First-principles data

compound  system  method  remark  result
the aqueous cleavage of the Hf-O bond of Hf(OH)3-OHf(OH)3 (a cluster model of HfO2) by oxalic acid  3 further explicit waters, etchant at 1 mol/L, a path on which the metal first binds the new group  LC-ωPBE-D3(BJ)/SMD//B3LYP-D4  this method missed its lab check; no saddle was found, so a constrained structure stands in for it; includes the metal's uptake of water; the metal may hold too few waters; forms with a further bridge, which can be much lower, were left out  ΔG(separated reactants → Hf-O cleavage TS3) at 25 °C -89.3 kJ mol⁻¹
OH⁻ attack on SiH(SiH<sub>3</sub>)<sub>2</sub>-H (a cluster representing silicon) with Si–H cleavage in water  2 additional explicit water molecules, 1 M etchant, associative mechanism  ωB97M-V/SMD//B3LYP-D4  this method missed its lab check; in ωB97M-V/SMD it lies below a neighboring minimum, so is no barrier from that side  relative Gibbs energy of the third transition state (hydrogen transfer, 25 °C, separated reactants = 0) 46.7 kJ mol⁻¹
aqueous cleavage of the Si-O bond of Si(OH)2(O⁻)-OSiH3 (a cluster model of SiO2 in an alkali) by HF with H3O⁺  microsolvated by 3 additional H2O, c(preassociated etchant) = 1 mol/L, associative path  ωB97M-V/SMD//B3LYP-D4  this method missed its lab check; in ωB97M-V/SMD it lies below a neighboring minimum, so is no barrier from that side  ΔG(separated reactants → Si-O cleavage TS3) at 25 °C -60.3 kJ mol⁻¹
aqueous cleavage of the Sb-O bond of Sb(OH)2-OSb(OH)2 (a cluster model of the native oxide of a III-V compound of Sb) by HF  3 additional explicit water molecules, 1 M etchant, associative mechanism  ωB97M-V/C-PCM//B3LYP-D4  this method missed its lab check; no saddle was found, so a constrained structure stands in for it  ΔG(separated reactants → Sb-O cleavage TS3) at 25 °C 12.3 kJ mol⁻¹
aqueous-phase reaction of HF with Si(SiH<sub>3</sub>)F<sub>2</sub>-SiH<sub>3</sub> (Si cluster model) that breaks the Si-Si bond  6 additional explicit water molecules, 1 M etchant, associative mechanism  ωB97M-V/C-PCM//B3LYP-D4  this method missed its lab check; in ωB97M-V/SMD it lies below a neighboring minimum, so is no barrier from that side  G<sub>rel</sub> of the 3rd TS (2 H transfers, T = 25 °C, separated reactants as reference) 66.2 kJ mol⁻¹
aqueous-phase reaction of NH<sub>3</sub> with Si(SiH<sub>3</sub>)F<sub>2</sub>-SiH<sub>3</sub> (Si cluster model) that breaks the Si-Si bond  3 additional explicit water molecules, 1 M etchant, associative mechanism  ωB97M-V/C-PCM//B3LYP-D4  this method missed its lab check; in ωB97M-V/SMD it lies below a neighboring minimum, so is no barrier from that side  G<sub>rel</sub> of the 3rd TS (2 H transfers, T = 25 °C, separated reactants as reference) 87.1 kJ mol⁻¹
the aqueous cleavage of the P-O bond of PH(O)(OCH2CH3)-OCH2CH3 by acid hydrolysis with H3O⁺  3 further explicit waters, etchant at 1 mol/L, associative path  PBE0-D3(BJ)/SMD//B3LYP-D4  this method missed its lab check; in ωB97M-V/SMD it lies below a neighboring minimum, so is no barrier from that side; probably too high, as the hydronium must stay beside the bond  Gibbs free energy change from the isolated reactants to the third transition state (coupled P-O cleavage and H transfer) at 25 °C 90.5 kJ mol⁻¹
reaction of the F⁻ anion with SiH(GeH<sub>3</sub>)F–GeH<sub>3</sub> (model compound for SiGe) that cleaves the Si–Ge linkage in water  3 additional explicit water molecules, 1 M etchant, associative mechanism  ωB97M-V/SMD//B3LYP-D4  this method missed its lab check; no saddle was found, so a constrained structure stands in for it  ΔG(TS3, Si–O formation) vs. separated reactants at 25 °C 35.6 kJ mol⁻¹
cleavage of the Ga–P bond by HF in water for the GaCl<sub>2</sub>(H<sub>2</sub>O)-PH<sub>2</sub> cluster model of GaP  microsolvated by 3 extra waters, 1 mol/L etchant, metal binds the entering ligand first  ωB97M-V/C-PCM//B3LYP-D4  this method missed its lab check; in ωB97M-V/SMD it lies below a neighboring minimum, so is no barrier from that side; includes the metal's uptake of water; the metal may hold too few waters  ΔG(separated reactants → Ga-P cleavage TS3) at 25 °C -17.7 kJ mol⁻¹
the aqueous cleavage of the Si-O bond of SiF3-OSi(OH)2F (a cluster model of SiO2) by HF2⁻  3 further explicit waters, etchant at 1 mol/L, associative path  LC-ωPBE-D3(BJ)/SMD//B3LYP-D4  this method missed its lab check; in ωB97M-V/SMD it lies below a neighboring minimum, so is no barrier from that side  relative Gibbs energy of the third transition state (hydrogen transfer, 25 °C, separated reactants = 0) -44.6 kJ mol⁻¹
the aqueous cleavage of the Ga-O bond of [Ga(OH)3-OSi(OH)3]⁻ (a cluster model of a silicate of Ga) by H3PO4  3 further explicit waters, etchant at 1 mol/L, a path on which the metal first binds the new group  r²SCAN-D4/SMD//B3LYP-D4  this method missed its lab check; no saddle was found, so a constrained structure stands in for it; includes the metal's uptake of water; the metal may hold too few waters; forms with a further bridge, which can be much lower, were left out  ΔG(separated reactants → Ga-O cleavage TS3) at 25 °C -18.8 kJ mol⁻¹
aqueous cleavage of the Si-O bond of SiF3-OAs(OH)2 (a cluster model of arsenic-doped oxide) by acid hydrolysis with H3O⁺  3 additional explicit water molecules, 1 M etchant, associative mechanism  r²SCAN-D4/SMD//B3LYP-D4  this method missed its lab check; in ωB97M-V/SMD it lies below a neighboring minimum, so is no barrier from that side; probably too high, as the hydronium must stay beside the bond  relative Gibbs energy of the third transition state (hydrogen transfer, 25 °C, separated reactants = 0) 37.6 kJ mol⁻¹
aqueous-phase rupture of the Si–O linkage by H<sub>3</sub>PO<sub>4</sub> in tin silicate modeled as the cluster Si(OH)<sub>3</sub>-OSn(OH)<sub>3</sub>  3 additional explicit water molecules, 1 M etchant, associative mechanism  ωB97M-V/SMD//B3LYP-D4  this method missed its lab check; in ωB97M-V/SMD it lies below a neighboring minimum, so is no barrier from that side; includes the metal's uptake of water; the metal may hold too few waters; forms with a further bridge, which can be much lower, were left out  relative Gibbs energy of the third transition state (hydrogen transfer, 25 °C, separated reactants = 0) 5.6 kJ mol⁻¹; TS4 Gibbs energy ΔG referenced to the separate reactants at 25 °C (transfer of hydrogen) 7.5 kJ mol⁻¹; relative free energy ΔG of the Si–O bond-breaking transition state TS5 at 25 °C (separated reactants taken as zero) 2.2 kJ mol⁻¹
the aqueous cleavage of the Si-N bond of Si(OH)2F-NHSiH3 (a cluster model of silicon nitride) by OH⁻  3 further explicit waters, etchant at 1 mol/L, associative path  ωB97M-V/SMD//B3LYP-D4  this method missed its lab check; in ωB97M-V/SMD it lies below a neighboring minimum, so is no barrier from that side  relative Gibbs energy of the third transition state (hydrogen transfer, 25 °C, separated reactants = 0) 10.4 kJ mol⁻¹
aqueous cleavage of the Ga-N bond of Ga(OH)2(H2O)-NHGa(OH)2(H2O) (a cluster model of GaN) by oxalic acid  microsolvated by 3 extra waters, 1 mol/L etchant, metal binds the entering ligand first  PBE0-D3(BJ)/SMD//B3LYP-D4  this method missed its lab check; no saddle was found, so a constrained structure stands in for it; includes the metal's uptake of water; the metal may hold too few waters; forms with a further bridge, which can be much lower, were left out  ΔG(separated reactants → Ga-N cleavage TS3) at 25 °C 1.4 kJ mol⁻¹
the aqueous cleavage of the Si-N bond of Si(OSiH3)2(OH)-NHSiH3 (a cluster model of silicon oxynitride) by OH⁻  3 further explicit waters, etchant at 1 mol/L, associative path  ωB97M-V/C-PCM//B3LYP-D4  this method missed its lab check; in ωB97M-V/SMD it lies below a neighboring minimum, so is no barrier from that side  Gibbs free energy change from the isolated reactants to the third transition state (coupled Si-N cleavage and H transfer) at 25 °C 21.5 kJ mol⁻¹